r2SCAN predicts that intermetallic Ta6RhNi (space group Pm-3, no. 200) has a ν_VRH of 0.294, a polycrystalline longitudinal sound velocity of 4.873 km s⁻¹, a S-wave velocity of the polycrystalline material of 2.634 km s⁻¹ and a Debye temperature Θ_D from the average sound velocity of 343.1 K.